HSE06+D3 predicts that a sheet of ZrTiS$_4$ [No. 10] (1 layer thick) has an average electron effective mass of 0.45 m₀.

GGA-PBEsol gives Cd$_3$Zn$_2$SeS$_4$ [No. 8] an average electron effective mass of 0.11 m₀.

rVV10 predicts that sodium tin bromide [#36] has an average electron effective mass of 0.57 m₀.

rVV10 predicts that a sheet of CaSn$_2$Br$_6$ [No. 12] (layer count 2) has an average electron effective mass of 0.42 m₀.

TM gives Zn$_{12}$Sb$_5$As$_3$O$_{24}$ [No. 1] an average electron effective mass of 1.84 m₀.

rev-vdW-DF2 gives Mo$_3$Te$_2$Se$_4$ [No. 8] (remark: doubtful) an average electron effective mass of 0.57 m₀.

r2SCAN+D3(BJ) gives Bi$_2$S$_2$Se [No. 166] an average electron effective mass of 0.20 m₀.

r²SCAN gives CoSbO$_4$ [No. 15] (remark: doubtful) an average electron effective mass of 1.17 m₀.

r²SCAN predicts that CsSrTeF [P4/nmm] has an average electron effective mass of 1.02 m₀.

mTASK predicts that Hf$_3$ZrN$_4$O$_2$ [No. 38] (remark: doubtful) has an average electron effective mass of 0.34 m₀.

r²SCAN predicts that Sc3CuAg2Se6 [P-31m] has an average electron effective mass of 0.53 m₀.

r2SCAN+rVV10 gives Al$_2$Te$_2$BrI [No. 1] an average electron effective mass of 0.39 m₀.

r²SCAN predicts that BaCa$_3$La$_2$Nb$_2$O$_{12}$ [No. 6] (remark: doubtful) has an average electron effective mass of 1.07 m₀.

DFT-LDA predicts that KTiO6I [P312] has an average electron effective mass of 0.75 m₀.

DFT-LDA predicts that In2Al2PSbAs2 [Cmm2] has an average electron effective mass of 0.07 m₀.

HSE06+D3(BJ) predicts that a sheet of GdSI [No. 59] (1 layer thick) has an average electron effective mass of 0.53 m₀.